DFT results

diffusion of the Si vacancy along the coincidence interface of tetragonal MoSi2(110) with N-terminated TiN(111), 4:9 supercell match, relative rotation 0.1°, with the strain (0.9% and 0.6%) applied to TiN by r2SCAN (remark: this method missed its lab check; an idealized interface) -> migration barrier in the easiest direction minus the bulk's, plus the segregation energy -0.63 eV